First-principles data

| Compound | Space group | Method | Remark | Computed band gap [eV] |
|---|---|---|---|---|
| Be1 Ce1 N4 Sc2 | Cmcm, #63 | HSE | - | 0.91 |
| C7H16N8O4S2 | C2, #5 | r2SCAN+rVV10 | - | 3.48 |
| Cs1 F6 Pa1 | R-3, #148 | HSE | - | 6.73 |
| BaYAgSe3 | Cmcm | HSE | - | 2.07 |
| Ag2 Ba3 P4 Zn2 | P-3m1, #164 | HSE | - | 0.08 |
| C9H5NO3 | Pbcn, #60 | r2SCAN+rVV10 | - | 1.45 |
| Ca1 Li2 S4 Th1 | P2/m, #10 | HSE | - | 2.95 |
| Ag2 Cs3 H6 Na1 | P-3m1, #164 | HSE | - | 2.82 |
| Ge1 Se1 Sn4 Te4 | R3m, #160 | HSE | - | 0.35 |
| Ca3 Ge4 Pt2 | C2/m, #12 | r²SCAN | - | 0.00 |
| Rb3Sn2Br4Cl3 | Imm2 | HSE | - | 2.20 |
| Ce4B4At5 | C2/m | HSE | - | 0.18 |
| Tl2(SeH)I | P21/m | HSE | - | 2.12 |
| CaHfSe3 | P63/mmc | HSE | - | 0.00 |
| TbCoH6 | R-3m | r²SCAN | 4f levels left out | 1.90 |
| Sr3GeBr2 | Immm | HSE | - | 0.46 |
| C2 Ni1 O6 Rb2 | R-3m, #166 | HSE | - | 4.56 |
| Al1 Co1 Ta1 | Cmcm, #63 | r²SCAN | - | 0.00 |
| Cr1 K3 O9 W2 | P-3m1, #164 | HSE | - | 3.21 |
| Li1 Pm1 Te2 | R-3m, #166 | HSE | 4f levels left out | 1.34 |
| Mg1 Se4 Sn2 | C2/m, #12 | HSE | - | 0.72 |
| In1 O6 Te1 Y1 | P-31c, #163 | HSE | - | 4.73 |
| Cs2LiVS4 | Fddd | HSE | - | 2.54 |
| Ba2 Cr1 S6 U1 | C2/m, #12 | HSE | - | 1.68 |